formula; space group; case; theory; remark; result
outward diffusion of C at the Ta(110) surface; -; 1.6 C atoms/nm², from its most stable site 2.15 to 4.3 Å deep to that up to 2.15 Å deep; BEEF-vdW + harmonic transition-state theory on rescaled rev-vdW-DF2 geometries and vibrations; -; "log10 of the rate constant in s⁻¹ (200 °C) -7.3; log10 of the rate constant in s⁻¹ (300 °C) -3.7; log10 of the rate constant in s⁻¹ (400 °C) -1.2"
gaseous RuF2(CO)2; -; name: dicarbonyldifluororuthenium; binary-encounter-Bethe (BEB) theory on Hartree-Fock orbitals with an ωB97M-V threshold; "not checked against measurements; Hartree-Fock's electronic state may differ from DFT's; a ground state's spin is unsure"; "total electron-impact ionization cross section at 100 eV 11.0 Å²; total electron-impact ionization cross section at 200 eV 9.88 Å²; total electron-impact ionization cross section at 500 eV 6.43 Å²; total electron-impact ionization cross section at 1000 eV 4.07 Å²"
bare molybdenum(110); -; "reaction MoOCl4 → MoOCl3* + Cl* at a full inhibitor layer of acetylacetone (enol) (bound by Hacac → C5H7O2* + ½ H2; 3.3 per nm²), 1.54 nm² cell, gas at 10 Pa"; transition-state theory on optB88-vdW//r2SCAN+rVV10; "not checked against measurements; a product has no bond to the surface, and might desorb; an unconfirmed saddle; each molecule is taken to wait as the bound ion; the adsorbed precursor is ionized, so this holds only at about one per cell; the product can fall back, so it assumes a further step that takes 1 s; with estimated vibrations"; "log10 of the net rate per site in s⁻¹, ignoring competing reactions (250 °C) -5.0; log10 of the net rate per site in s⁻¹, ignoring competing reactions (400 °C) -4.2; log10 of the net rate per site in s⁻¹, ignoring competing reactions (550 °C) -5.1"
wurtzite AlN; P6_3mc; H-C pair (H_i–C_N), charge -1, spin 1/2, about Cs symmetry, nucleus: Al with 3 N at 1.90 to 1.92 Å and 1 C at 1.92 Å, 3.64 Å from the atom with the most spin; PBEsol on HSE06 geometries; this charge is never the stable one; "quadrupole coupling eQVzz/h of ²⁷Al -5.06 MHz; net spin on the atom (in its Voronoi cell) 0.062 electrons"
the gas-phase dissociative electron attachment e⁻ + InF3(py) → InF2(py)⁻ (as loosely held pieces) + F; -; py: pyridine; r2SCAN-D4//ωB97X-D3(BJ); not checked against measurements; thermochemical threshold energy at 0 K 2.34 eV
perovskite SrTiO3 with 4 Sr replaced by Ca in a supercell of 8 formula units; -; one quasi-random cell, (111) film at 0% biaxial strain, space group P1, pseudocubic axes a ≤ b ≤ c, single domain at 0 K and fixed strain; PBEsol; "the same calculation in r2SCAN+rVV10 missed its lab check; the perovskite cell's tilts and polarity may come from its cation order; seems to include a switch that may be irreversible; the cell is polar, so this may be a frozen ferroelectric's response; omits the quantum motion that keeps real SrTiO3 non-polar"; "permittivity between fields of ±1 MV/cm (normal to the film) 165; polarization induced by 1 MV/cm (normal to the film, in the stiffer sense) 9.16 μC/cm²; energy density stored at 1 MV/cm (normal to the film, in the stiffer sense) 4.00 J/cm³"
3C-SiC (space group F-43m) with 1.56% of the C atoms replaced by Sb (7.6×10²⁰ cm⁻³); -; periodic array of neutral dopants, at the undoped r2SCAN lattice, no spin-orbit coupling; TASK on r2SCAN geometries; not checked against measurements; "shift of the conduction band edge on doping (aligned at the host's cores) -0.095 eV; spectral weight kept by the conduction band edge 98 %; share of the conduction band edge on Sb 2.5 %"
isolated Cl⁰–K⁰ atom pair; -; lowest electronic state found, head-on collision, by centre-of-mass energy; scalar-relativistic CCSD(T); not checked against measurements; "distance of closest approach (at 1 eV) 1.865 Å; distance of closest approach (at 3 eV) 1.779 Å; distance of closest approach (at 10 eV) 1.583 Å; distance of closest approach (at 30 eV) 1.287 Å; distance of closest approach (at 100 eV) 0.970 Å; distance of closest approach (at 300 eV) 0.711 Å"
trisilylamine adsorbed on amorphous Al2O3 with 7.2 OH per nm²; -; coverage 0.90 per nm², intact; RPBE-D3//r2SCAN+rVV10; "not checked against measurements; one small patch, and a learned potential made the glass; the surface is metastable, as it has a lower form"; adsorption energy (negative if bound) -0.76 eV
Cu; Fm-3m; hop of a single Pt impurity into an adjacent Cu vacancy, 2.53 Å jump with fractional vector 0, 0.5, 0.5; PBEsol; not checked against measurements; energy barrier 1.14 eV
Rh(111) with Mg on 1/4 of the lattice sites of the first layer; -; -; RPBE; the added element's arrangement is assumed; work function 4.49 eV
clean amorphous InGaZnO4 surface; -; "O atom (bonded to H and C, and to Zn of the surface; donating an H bond to O) of intact adsorbed iPrOH, coverage 0.86 per nm²"; HSE06 ΔSCF on r2SCAN+rVV10 geometries; "not checked against measurements; one small patch, and a learned potential made the glass"; core-level O 1s binding-energy shift (relative to O bonded to H and C in gaseous iPrOH) 0.25 eV
amorphous In-Ga oxide (In:Ga = 1:1); -; In atom (bonded to 6 O at 2.13 to 2.58 Å), defect-free, quenched sample 3; r2SCAN with semicore states; "such values missed their lab check, which had only other elements; a learned potential made the glass"; quadrupole coupling C_Q of ¹¹⁵In 264 MHz
bare W(110); -; ordered monolayer of the thiol C12H10S (R-SH → RS* + ½ H2, R = biphenyl-4-yl); optB88-vdW on rev-vdW-DF2 geometries; this kind of calculation missed its lab check; packing density with the lowest energy per molecule (out of 3.54, 4.04 and 4.72) 3.54 molecules/nm²
clean (001) surface of GaAs in the β2(2×4) structure; -; reaction HCl(g) → Cl* + H* (dissociative adsorption) at the two atoms of one dimer (bare As and bare As), the dimer is a top one, 2.55 nm² cell; transition-state theory on HSE06-D3(BJ)//r2SCAN+rVV10; "r2SCAN+rVV10 missed its lab check on barriers; the saddle may be that of another motion"; "log10 of the rate of crossing the barrier in s⁻¹ (from the gas at 1 Torr, per free site, 400 °C) -2.2; log10 of the rate of crossing the barrier in s⁻¹ (from the gas at 1 Torr, per free site, 550 °C) -1.3; log10 of the rate of crossing the barrier in s⁻¹ (from the gas at 1 Torr, per free site, 700 °C) -0.6; log10 of the rate constant of crossing the barrier in s⁻¹ (from an intermediate, 400 °C) -2.9; log10 of the rate constant of crossing the barrier in s⁻¹ (from an intermediate, 550 °C) 0.0; log10 of the rate constant of crossing the barrier in s⁻¹ (from an intermediate, 700 °C) 2.0"
gas-phase reaction Mo(OMe)5 → MoH(OMe)4 + HCHO; -; -; r2SCAN-D4//PBE0-D3(BJ); not checked against measurements; reaction enthalpy at 298 K 209.0 kJ/mol
gas-phase EI fragmentation TeO2(OH)2 + e⁻ → [TeO2(OH)]⁺ (rearrangement ion) + OH + 2e⁻; -; -; PBE0-D3(BJ)//ωB97X-D3(BJ); not checked against measurements; thermochemical threshold energy at 0 K 11.95 eV
amorphous In-Ga-Zn-O (In:Ga:Zn = 3:1:1); -; "O atom (bonded to 3 In and 1 Zn; 2.82 Å from the defect) at an O vacancy holding two H (charge +2; as one H on metal and a hydroxyl; the missing O was bonded to 2 In and 2 Zn; nearest metals In at 2.0 Å, Zn at 2.2 Å, In at 2.4 Å, Zn at 2.7 Å and Zn at 3.1 Å)"; r2SCAN; "such values missed their lab check; a learned potential made the glass"; "quadrupole coupling C_Q of ¹⁷O 2.50 MHz; field-gradient asymmetry η 0.64"
4H-SiC; P6_3mc; Bi at the Si position (Bi_Si), 4H polytype, hexagonal (h) Si site, charge +1, no free-carrier scattering, 1e20 defects/cm³; HSE06 (partly with r2SCAN force constants) + T-matrix and Boltzmann transport; "the same calculation in r2SCAN missed its lab check on dopants that give free carriers; the defect's scattering is probably a little low; from a small supercell, whose images affect the defect strongly"; "mean phonon-defect scattering rate (2 THz) 6.4 ns⁻¹; mean phonon-defect scattering rate (3 THz) 180 ns⁻¹; mean phonon-defect scattering rate (4 THz) 630 ns⁻¹; mean phonon-defect scattering rate (6 THz) 82 ns⁻¹; mean phonon-defect scattering rate (8 THz) 65 ns⁻¹; mean phonon-defect scattering rate (12 THz) 75 ns⁻¹"
6-atom Co cluster on CH3-covered Si(111) with full coverage of one CH3 on each top-layer Si atom; -; lowest form found, unreacted with the surface; rev-vdW-DF2; "the same calculation in r2SCAN+rVV10 missed its lab check; an atom lies within the surface; includes the cost of raising sunken adatoms to the surface; a larger cell may hold a lower, longer shape; rests on an intact structure that is metastable against reacting with the surface"; binding energy per atom against isolated adatoms (positive if bound) -0.72 eV
TiN(111), with a full layer of O in the places of the next N, and H on one O in three, carrying the product of Mo(CO)6 → Mo(CO)5* + CO; -; reaction Mo(CO)5* + H2 → MoH(CO)5* + H* (with that H on an atom that held the fragment), 0.93 nm² cell, gas at 10 Pa; transition-state theory on r2SCAN+rVV10; "not checked against measurements; other bonds change too; the precursor's own reaction is doubtful; the product can fall back, so it assumes a further step that takes 1 s; the saddle may be that of another motion; with estimated vibrations"; "log10 of the net rate per site in s⁻¹, ignoring competing reactions (150 °C) -14.7; log10 of the net rate per site in s⁻¹, ignoring competing reactions (250 °C) -13.4; log10 of the net rate per site in s⁻¹, ignoring competing reactions (350 °C) -12.6; log10 of the net rate per site in s⁻¹, ignoring competing reactions (450 °C) -12.0"
surface reaction NH2(ads) → NH(ads) + H(ads) on C49-TiSi2(021) with Si termination (lattice parameters a < c < b); -; -; harmonic transition-state theory on rev-vdW-DF2; this method missed its lab check on barriers; "log10 of the forward rate constant in s⁻¹ (200 °C) 2.3; log10 of the forward rate constant in s⁻¹ (300 °C) 4.2; log10 of the forward rate constant in s⁻¹ (400 °C) 5.5; log10 of the backward rate constant in s⁻¹ (300 °C, per site at unit coverages) 4.0"
gaseous AlMeCl2(py); -; py: pyridine; PBE0-D3(BJ); -; "dipole moment 8.37 D; HOMO energy -7.62 eV; theoretical HOMO-LUMO gap 5.20 eV; zero-point energy 343.2 kJ/mol; standard entropy at 298 K 450 J/(mol K); harmonic wavenumber of the strongest infrared band 674 cm-1"
cleavage of the Pt(C2H4)(CO)–CO bond in gas-phase Pt(C2H4)(CO)2; -; -; B2GP-PLYP-D3(BJ)//ωB97X-D3(BJ); not checked against measurements; bond dissociation energy at 0 K 1.41 eV